Calculations on the (100) surface plane of Ca$_{3}$Zn (space group Pnma) (11.8 Å thin film) with HSE06 hybrid DFT (remark: doubtful: it includes the strain energy of another functional's geometry) yield a surface energy σ of 0.6 J m⁻².
Calculations on the (110) surface plane of In$_{3}$PtY$_{4}$ (space group P4/mmm) (5.0 Å thin film) with PET-OMAD-S (machine-learned potential) yield a surface energy σ of 0.9 J m⁻².
With GGA-PBEsol, we obtain for the (10$\bar{1}$0) surface plane of Ni$_{5}$Pd (space group P$\bar{6}$2m) (7.5 Å thin film) a surface energy σ of 2.5 J m⁻².
Calculations on the (100) surface of Au3Ag4Sn2 (space group C2/m) (8.9 Å film) with r2SCAN meta-GGA yield a surface energy σ of 0.8 J m⁻².